First-principles data

[DFT (r2SCAN)] Ba6HfZr3O14 (Amm2): mixing enthalpy with respect to I4/mmm Ba3Hf2O7 and I4/mmm Ba3Zr2O7 = 0.129 meV atom⁻¹
[SCAN] Ba3HfZrO7 (barium hafnium zirconium oxide) (No. 63) (remark: doubtful: it includes the strain energy of another functional's geometry): mixing enthalpy with respect to I4/mmm Ba3Hf2O7 and I4/mmm Ba3Zr2O7 = -0.256 meV atom⁻¹